Relaxed structures from a DFT study of interstitial F at the perfect screw dislocation in Ge (Fd-3m)

They can include metastable forms and reference structures, such as a clean host or a free molecule. Learned potentials proposed many of the starting structures, and made any amorphous part.

The defect in the dipole's cell (FGe576, charge -3), relaxed in r2SCAN:
577
Lattice="21.2816 -19.7002 2.0054 20.7081 19.7002 -2.014 0 0 16.0607" pbc="T T T"
Ge 30.174 10.26 -1.006
Ge 27.842 9.484 -0.767
Ge 13.864 6.901 -0.656
Ge 13.872 9.36 -0.718
Ge 25.519 6.208 -0.568
Ge 16.188 10.207 -0.581
Ge 23.174 10.291 -0.566
Ge 16.187 12.667 -0.552
Ge 25.489 13.596 -0.606
Ge 18.552 6.137 -0.487
Ge 20.865 6.985 -0.476
Ge 20.858 9.445 -0.517
Ge 23.17 12.751 -0.514
Ge 18.501 13.51 -0.47
Ge 18.583 3.68 -0.336
Ge 18.478 15.969 -0.329
Ge 20.782 16.825 -0.309
Ge 20.718 19.28 -0.058
Ge 16.446 0.378 -0.03
Ge 40.808 0.405 0.001
Ge 14.191 -0.482 0.064
Ge 5.84 0.482 0.1
Ge 25.751 -3.664 0.399
Ge 14.121 -2.943 0.372
Ge 5.71 2.927 0.374
Ge 36.07 3.622 0.369
Ge 33.753 2.757 0.502
Ge 28.073 -2.83 0.571
Ge 8.042 3.671 0.615
Ge 11.827 -6.294 0.741
Ge 11.843 -3.875 0.652
Ge 8.047 6.15 0.73
Ge 30.458 -6.97 0.888
Ge 31.358 6.972 0.876
Ge 30.464 -9.436 0.96
Ge 10.36 9.416 1.013
Ge 31.358 9.431 0.951
Ge 9.472 -6.983 1.08
Ge 10.362 6.951 1.088
Ge 32.767 -6.148 1.236
Ge 29.011 6.252 1.21
Ge 12.694 10.195 1.24
Ge 28.97 3.814 1.295
Ge 26.675 10.297 1.287
Ge 26.678 12.764 1.349
Ge 32.768 -3.657 1.357
Ge 7.068 -2.766 1.438
Ge 12.752 2.789 1.403
Ge 15.051 6.101 1.4
Ge 17.363 9.4 1.442
Ge 24.349 9.478 1.424
Ge 15.012 13.486 1.442
Ge 22.039 6.171 1.54
Ge 17.369 6.942 1.492
Ge 24.352 7.02 1.452
Ge 19.678 10.245 1.489
Ge 19.672 12.704 1.531
Ge 21.984 13.55 1.517
Ge 4.756 -3.636 1.573
Ge 35.108 -2.939 1.584
F 30.543 0.262 1.61
Ge 26.683 2.941 1.583
Ge 15.068 3.64 1.561
Ge 10.758 -0.571 1.676
Ge 19.758 2.858 1.705
Ge 22.061 3.711 1.684
Ge 21.954 16.007 1.666
Ge 34.95 -0.495 1.847
Ge 26.672 0.495 1.905
Ge 17.541 -0.454 2.037
Ge 24.41 -0.396 1.996
Ge 2.292 0.44 1.986
Ge 12.974 0.368 1.981
Ge 19.84 0.405 1.983
Ge 37.277 0.374 1.976
Ge 6.968 -0.34 2.133
Ge 20.041 -16.841 2.263
Ge 22.345 -15.985 2.285
Ge 22.239 -3.695 2.298
Ge 17.596 -2.911 2.27
Ge 24.547 -2.848 2.342
Ge 37.253 2.825 2.331
Ge 22.321 -13.526 2.427
Ge 19.958 -6.999 2.435
Ge 22.272 -6.153 2.45
Ge 15.292 -3.759 2.38
Ge 4.541 3.745 2.386
Ge 17.656 -12.765 2.47
Ge 24.635 -12.683 2.512
Ge 17.65 -10.303 2.523
Ge 24.633 -10.224 2.543
Ge 19.966 -9.459 2.476
Ge 15.303 -6.215 2.524
Ge 15.335 -13.609 2.558
Ge 26.956 -6.92 2.624
Ge 10.628 -2.901 2.598
Ge 32.563 3.649 2.648
Ge 12.986 -9.499 2.727
Ge 26.95 -9.378 2.684
Ge 12.989 -7.048 2.736
Ge 29.308 -3.652 2.715
Ge 9.201 3.009 2.747
Ge 29.295 -6.124 2.84
Ge 32.546 6.115 2.811
Ge 9.101 0.599 3.046
Ge 30.176 10.269 3.013
Ge 33.979 -7.048 3.235
Ge 8.302 -6.121 3.156
Ge 11.547 6.108 3.164
Ge 8.321 -3.65 3.289
Ge 30.209 3.081 3.257
Ge 11.549 3.641 3.316
Ge 27.846 7.015 3.278
Ge 13.866 9.394 3.299
Ge 27.848 9.479 3.269
Ge 31.603 -2.881 3.408
Ge 13.87 6.929 3.363
Ge 16.19 10.213 3.432
Ge 23.169 10.283 3.447
Ge 25.484 13.585 3.396
Ge 30.026 0.68 3.502
Ge 18.544 6.129 3.525
Ge 25.52 6.209 3.455
Ge 20.858 6.978 3.536
Ge 20.853 9.438 3.495
Ge 16.184 12.67 3.459
Ge 23.166 12.742 3.497
Ge 18.497 13.518 3.545
Ge 36.283 -3.757 3.59
Ge 3.548 -2.836 3.639
Ge 16.261 2.817 3.627
Ge 25.527 3.755 3.596
Ge 38.588 -2.91 3.699
Ge 23.228 2.894 3.714
Ge 18.571 3.67 3.674
Ge 18.476 15.977 3.686
Ge 20.78 16.828 3.708
Ge 38.53 -0.451 3.924
Ge 27.861 -0.394 3.921
Ge 3.384 -0.391 3.984
Ge 21.007 -0.422 4.016
Ge 16.306 0.369 3.991
Ge 23.292 0.439 3.985
Ge 33.964 0.382 4.001
Ge 40.833 0.403 3.981
Ge 20.699 19.281 3.979
Ge 13.99 -0.498 4.113
Ge 5.64 0.466 4.08
Ge 23.521 -16.806 4.266
Ge 18.859 -16.03 4.302
Ge 18.765 -3.731 4.294
Ge 21.068 -2.876 4.274
Ge 21.147 -12.722 4.445
Ge 18.79 -6.189 4.436
Ge 25.735 -3.652 4.42
Ge 14.12 -2.943 4.386
Ge 5.709 2.926 4.388
Ge 36.071 3.643 4.405
Ge 18.831 -13.57 4.455
Ge 25.807 -13.5 4.523
Ge 21.139 -10.262 4.486
Ge 16.481 -9.489 4.547
Ge 23.456 -9.42 4.535
Ge 16.477 -7.031 4.519
Ge 23.449 -6.96 4.485
Ge 31.799 -0.604 4.504
Ge 14.167 -12.787 4.619
Ge 25.767 -6.116 4.586
Ge 11.788 -3.687 4.629
Ge 28.051 -2.81 4.587
Ge 33.755 2.799 4.572
Ge 28.128 -12.685 4.693
Ge 14.167 -10.331 4.685
Ge 28.13 -10.228 4.708
Ge 11.782 -6.166 4.743
Ge 7.987 3.858 4.669
Ge 8.002 6.278 4.76
Ge 30.468 -6.994 4.909
Ge 31.36 6.958 4.889
Ge 30.461 -9.451 4.974
Ge 10.366 9.42 5.031
Ge 31.355 9.422 4.963
Ge 9.466 -6.967 5.104
Ge 10.358 6.964 5.098
Ge 32.823 -6.3 5.235
Ge 32.84 -3.878 5.336
Ge 29.035 6.178 5.254
Ge 12.696 10.199 5.285
Ge 26.658 10.317 5.296
Ge 7.075 -2.806 5.42
Ge 12.761 2.751 5.449
Ge 29.014 3.706 5.385
Ge 15.049 6.087 5.412
Ge 24.342 9.478 5.439
Ge 26.661 12.774 5.364
Ge 17.366 6.937 5.508
Ge 24.344 7.02 5.469
Ge 17.363 9.399 5.456
Ge 19.68 10.245 5.502
Ge 19.675 12.705 5.541
Ge 15.021 13.478 5.465
Ge 21.99 13.555 5.529
Ge 4.76 -3.655 5.575
Ge 35.119 -2.941 5.603
Ge 26.69 2.93 5.609
Ge 15.074 3.62 5.58
Ge 22.031 6.173 5.553
Ge 9.069 0.553 5.691
Ge 19.749 2.859 5.717
Ge 22.052 3.715 5.697
Ge 21.963 16.015 5.679
Ge 35.2 -0.479 5.904
Ge 26.772 0.486 5.929
Ge 17.536 -0.457 6.001
Ge 6.854 -0.385 5.999
Ge 24.474 -0.392 6.021
Ge 19.819 0.404 5.968
Ge 37.454 0.378 6.001
Ge 12.861 0.325 6.145
Ge 2.29 0.438 6.051
Ge 20.046 -16.844 6.271
Ge 22.35 -15.994 6.295
Ge 22.24 -3.69 6.318
Ge 17.588 -2.911 6.276
Ge 37.283 2.823 6.342
Ge 22.326 -13.535 6.44
Ge 15.286 -3.763 6.399
Ge 24.548 -2.842 6.37
Ge 4.539 3.742 6.396
Ge 17.659 -12.756 6.49
Ge 24.64 -12.69 6.527
Ge 17.652 -10.297 6.54
Ge 19.968 -9.454 6.494
Ge 19.959 -6.995 6.455
Ge 15.302 -6.22 6.531
Ge 22.273 -6.15 6.468
Ge 15.342 -13.597 6.59
Ge 24.631 -10.234 6.557
Ge 26.952 -6.956 6.633
Ge 9.199 2.881 6.614
Ge 12.979 -9.497 6.712
Ge 26.956 -9.421 6.693
Ge 12.98 -7.037 6.701
Ge 29.286 -3.687 6.708
Ge 32.506 3.637 6.7
Ge 29.279 -6.15 6.848
Ge 10.629 -3.023 6.759
Ge 32.525 6.11 6.836
Ge 30.172 10.261 7.024
Ge 31.773 -0.665 7.074
Ge 10.729 -0.614 7.06
Ge 8.281 -6.119 7.178
Ge 11.528 6.1 7.172
Ge 33.985 -7.046 7.302
Ge 8.282 -3.654 7.335
Ge 31.635 -3.077 7.288
Ge 11.508 3.63 7.301
Ge 27.826 7.047 7.258
Ge 13.875 9.354 7.311
Ge 27.835 9.495 7.261
Ge 30.2 2.886 7.391
Ge 13.866 6.898 7.374
Ge 16.19 10.203 7.449
Ge 25.487 13.599 7.421
Ge 18.55 6.138 7.542
Ge 25.516 6.205 7.465
Ge 20.856 9.446 7.512
Ge 23.171 10.293 7.463
Ge 16.192 12.663 7.478
Ge 23.168 12.753 7.515
Ge 36.293 -3.767 7.599
Ge 3.567 -2.837 7.645
Ge 25.521 3.749 7.614
Ge 20.863 6.986 7.553
Ge 18.504 13.508 7.561
Ge 38.593 -2.912 7.723
Ge 16.277 2.826 7.653
Ge 23.218 2.896 7.724
Ge 18.58 3.681 7.693
Ge 18.483 15.966 7.702
Ge 20.785 16.825 7.721
Ge 33.904 0.325 7.875
Ge 38.553 -0.458 7.992
Ge 3.522 -0.388 8.006
Ge 20.965 -0.422 8.016
Ge 27.845 -0.398 8.017
Ge 16.444 0.379 7.998
Ge 23.258 0.439 7.97
Ge 40.829 0.406 8.024
Ge 20.724 19.279 7.973
Ge 14.189 -0.481 8.094
Ge 5.837 0.482 8.129
Ge 23.516 -16.804 8.289
Ge 18.877 -16.021 8.315
Ge 18.755 -3.726 8.307
Ge 21.057 -2.875 8.288
Ge 30.059 0.554 8.323
Ge 25.749 -3.663 8.432
Ge 14.12 -2.942 8.402
Ge 5.708 2.926 8.403
Ge 36.077 3.624 8.407
Ge 18.842 -13.564 8.468
Ge 25.809 -13.501 8.546
Ge 21.154 -12.72 8.456
Ge 21.144 -10.262 8.499
Ge 23.459 -9.42 8.548
Ge 16.467 -7.032 8.536
Ge 23.451 -6.962 8.5
Ge 18.78 -6.186 8.451
Ge 33.767 2.751 8.549
Ge 14.149 -12.775 8.639
Ge 16.475 -9.49 8.564
Ge 25.77 -6.125 8.595
Ge 28.064 -2.816 8.603
Ge 8.04 3.669 8.645
Ge 14.148 -10.307 8.699
Ge 11.842 -3.874 8.681
Ge 28.123 -12.667 8.76
Ge 28.128 -10.215 8.754
Ge 11.826 -6.293 8.771
Ge 8.046 6.147 8.76
Ge 30.467 -6.988 8.92
Ge 31.353 6.977 8.909
Ge 30.465 -9.449 8.993
Ge 10.362 9.408 9.045
Ge 31.358 9.435 8.98
Ge 9.47 -6.981 9.109
Ge 10.363 6.946 9.12
Ge 28.998 6.282 9.242
Ge 32.791 -6.206 9.27
Ge 28.979 3.86 9.332
Ge 12.7 10.176 9.277
Ge 26.669 10.308 9.315
Ge 32.814 -3.74 9.386
Ge 12.752 2.789 9.434
Ge 15.05 6.103 9.433
Ge 26.674 12.772 9.377
Ge 7.065 -2.764 9.466
Ge 17.368 6.942 9.524
Ge 24.348 7.024 9.481
Ge 17.364 9.4 9.475
Ge 24.346 9.482 9.453
Ge 19.678 10.246 9.521
Ge 15.019 13.474 9.476
Ge 21.983 13.551 9.549
Ge 4.754 -3.634 9.602
Ge 35.132 -2.956 9.615
Ge 26.7 2.928 9.615
Ge 15.067 3.641 9.594
Ge 22.035 6.174 9.57
Ge 19.671 12.704 9.564
Ge 10.758 -0.57 9.706
Ge 19.753 2.859 9.736
Ge 22.055 3.714 9.715
Ge 21.952 16.008 9.7
Ge 35.045 -0.508 9.879
Ge 26.632 0.467 9.929
Ge 24.376 -0.396 10.025
Ge 2.296 0.44 10.018
Ge 12.974 0.369 10.013
Ge 19.826 0.406 10.016
Ge 37.342 0.373 10.004
Ge 17.531 -0.453 10.069
Ge 6.965 -0.339 10.164
Ge 20.049 -16.84 10.291
Ge 22.35 -15.983 10.314
Ge 22.235 -3.697 10.329
Ge 17.593 -2.911 10.301
Ge 15.289 -3.758 10.411
Ge 24.539 -2.845 10.37
Ge 37.272 2.824 10.36
Ge 4.543 3.745 10.416
Ge 22.323 -13.525 10.457
Ge 17.659 -12.764 10.501
Ge 24.636 -12.683 10.542
Ge 19.967 -9.459 10.506
Ge 19.956 -7 10.466
Ge 22.27 -6.154 10.48
Ge 15.34 -13.609 10.592
Ge 17.651 -10.303 10.554
Ge 24.634 -10.224 10.572
Ge 15.301 -6.214 10.554
Ge 10.627 -2.899 10.627
Ge 26.951 -9.381 10.713
Ge 26.959 -6.923 10.651
Ge 29.317 -3.66 10.728
Ge 32.548 3.651 10.674
Ge 12.985 -9.496 10.758
Ge 12.988 -7.046 10.767
Ge 9.2 3.009 10.777
Ge 32.545 6.115 10.838
Ge 29.297 -6.13 10.861
Ge 30.092 0.604 10.952
Ge 30.176 10.276 11.042
Ge 9.099 0.6 11.075
Ge 8.3 -6.118 11.185
Ge 30.204 3.017 11.249
Ge 11.548 6.106 11.196
Ge 33.992 -7.075 11.276
Ge 8.319 -3.648 11.317
Ge 11.548 3.64 11.349
Ge 27.833 7.046 11.3
Ge 13.867 9.392 11.34
Ge 27.842 9.5 11.297
Ge 31.639 -2.944 11.387
Ge 13.87 6.927 11.4
Ge 25.484 13.585 11.429
Ge 25.517 6.214 11.482
Ge 20.854 9.438 11.527
Ge 16.191 10.211 11.467
Ge 23.169 10.285 11.478
Ge 16.184 12.668 11.497
Ge 23.166 12.744 11.528
Ge 36.294 -3.769 11.624
Ge 25.527 3.757 11.611
Ge 18.544 6.13 11.557
Ge 20.858 6.979 11.568
Ge 18.497 13.517 11.58
Ge 38.596 -2.915 11.733
Ge 3.547 -2.836 11.671
Ge 16.261 2.818 11.66
Ge 23.227 2.898 11.742
Ge 18.57 3.671 11.707
Ge 18.475 15.976 11.724
Ge 20.778 16.828 11.743
Ge 27.961 -0.346 11.873
Ge 38.55 -0.457 11.966
Ge 3.383 -0.391 12.018
Ge 20.994 -0.42 12.048
Ge 16.305 0.37 12.025
Ge 23.272 0.443 12.011
Ge 34.02 0.376 11.976
Ge 40.846 0.403 12.019
Ge 20.697 19.281 12.021
Ge 13.989 -0.498 12.145
Ge 5.638 0.467 12.113
Ge 31.816 -0.599 12.2
Ge 23.523 -16.806 12.297
Ge 18.873 -16.027 12.332
Ge 18.764 -3.73 12.325
Ge 21.067 -2.875 12.304
Ge 25.749 -3.639 12.438
Ge 14.119 -2.943 12.418
Ge 5.709 2.927 12.42
Ge 36.083 3.645 12.428
Ge 18.838 -13.567 12.486
Ge 21.152 -12.719 12.475
Ge 21.144 -10.258 12.516
Ge 16.477 -7.03 12.549
Ge 23.455 -6.954 12.513
Ge 18.79 -6.188 12.466
Ge 25.807 -13.5 12.554
Ge 14.166 -12.785 12.648
Ge 16.482 -9.488 12.577
Ge 23.461 -9.415 12.564
Ge 25.774 -6.107 12.61
Ge 28.062 -2.77 12.578
Ge 33.775 2.789 12.569
Ge 28.129 -12.686 12.723
Ge 14.167 -10.33 12.715
Ge 28.131 -10.23 12.737
Ge 11.787 -3.685 12.659
Ge 7.987 3.859 12.7
Ge 11.782 -6.163 12.773
Ge 8.002 6.279 12.791
Ge 30.465 -6.994 12.935
Ge 31.36 6.969 12.909
Ge 30.46 -9.451 13.002
Ge 31.357 9.429 12.99
Ge 9.466 -6.962 13.133
Ge 10.358 6.967 13.128
Ge 10.364 9.425 13.062
Ge 32.822 -6.31 13.263
Ge 29.009 3.731 13.334
Ge 29.033 6.195 13.253
Ge 12.691 10.211 13.322
Ge 26.659 10.318 13.334
Ge 32.839 -3.892 13.353
Ge 15.05 6.086 13.446
Ge 26.662 12.774 13.399
Ge 7.075 -2.805 13.45
Ge 12.763 2.749 13.479
Ge 17.367 6.937 13.541
Ge 24.344 7.022 13.497
Ge 17.364 9.398 13.49
Ge 24.343 9.479 13.47
Ge 19.681 10.244 13.535
Ge 15.014 13.483 13.498
Ge 4.76 -3.654 13.607
Ge 35.114 -2.949 13.625
Ge 26.695 2.941 13.622
Ge 15.075 3.619 13.614
Ge 22.033 6.174 13.585
Ge 19.676 12.705 13.575
Ge 21.991 13.555 13.562
Ge 9.07 0.554 13.721
Ge 19.751 2.859 13.748
Ge 22.053 3.716 13.726
Ge 21.964 16.015 13.711
Ge 35.187 -0.486 13.922
Ge 26.795 0.493 13.881
Ge 17.538 -0.456 14.035
Ge 6.855 -0.384 14.03
Ge 24.49 -0.388 14.02
Ge 19.821 0.405 14.006
Ge 37.444 0.373 14.03
Ge 2.289 0.437 14.088
Ge 12.862 0.324 14.178
Ge 20.052 -16.844 14.303
Ge 22.354 -15.993 14.327
Ge 22.247 -3.686 14.345
Ge 17.589 -2.91 14.308
Ge 15.287 -3.763 14.43
Ge 24.559 -2.837 14.391
Ge 37.283 2.82 14.369
Ge 4.539 3.744 14.429
Ge 22.328 -13.533 14.471
Ge 17.662 -12.753 14.518
Ge 19.971 -9.451 14.524
Ge 19.963 -6.992 14.484
Ge 22.278 -6.146 14.497
Ge 15.346 -13.594 14.615
Ge 24.642 -12.688 14.558
Ge 17.655 -10.294 14.57
Ge 24.633 -10.231 14.588
Ge 15.304 -6.218 14.562
Ge 9.2 2.882 14.645
Ge 12.98 -9.492 14.741
Ge 26.958 -9.417 14.721
Ge 12.981 -7.034 14.73
Ge 26.953 -6.952 14.659
Ge 29.269 -3.67 14.705
Ge 32.54 3.662 14.692
Ge 10.629 -3.023 14.791
Ge 31.77 -0.649 14.772
Ge 29.276 -6.136 14.87
Ge 32.532 6.128 14.856
Ge 10.729 -0.614 15.092
Ge 8.282 -6.119 15.21
Ge 11.528 6.102 15.202
Ge 33.972 -7.029 15.343
Ge 31.609 -3.029 15.263
Ge 30.207 2.997 15.338
Ge 11.51 3.631 15.329
Ge 27.837 7.031 15.285
Ge 8.282 -3.653 15.364
Ge 36.278 -3.762 15.633
Ge 25.523 3.753 15.628
Ge 3.568 -2.838 15.678
Ge 16.28 2.824 15.684
Ge 38.58 -2.91 15.757
Ge 29.963 0.589 15.769
Ge 23.223 2.895 15.751
Ge 33.832 0.337 15.854
Ge 38.523 -0.457 16.034
Ge 3.524 -0.389 16.04
Ge 20.988 -0.42 16.045
Ge 27.787 -0.425 16.011
Ge 23.291 0.438 15.993
Ge 23.516 -16.804 16.323
Ge 18.876 -16.022 16.345
Ge 18.76 -3.724 16.336
Ge 21.065 -2.873 16.316
Ge 18.841 -13.565 16.498
Ge 21.153 -12.72 16.486
Ge 21.144 -10.261 16.529
Ge 23.452 -6.96 16.53
Ge 18.784 -6.183 16.48
Ge 25.81 -13.499 16.578
Ge 16.478 -9.486 16.593
Ge 23.46 -9.419 16.579
Ge 16.47 -7.029 16.566
Ge 25.772 -6.125 16.623
Ge 14.155 -12.766 16.664
Ge 14.152 -10.301 16.727
Ge 28.123 -12.663 16.791
Ge 28.127 -10.209 16.784
